When O-site F (2-fold site) in Cd1 O6 Pt1 Rh2 in Cmmm (site fraction 1/24) is calculated with WC (remark: doubtful: it includes the strain energy of another functional's geometry), the energy of substitution is -1.13 eV.

We ran HSE06 on neutral C at an interstitial site in Ir1 Si1 Ta1 in Pnma (24-atom cell, chemical potentials of the pure elements) (remark: doubtful: it includes the strain energy of another functional's geometry) and found that its defect formation energy is 2.14 eV.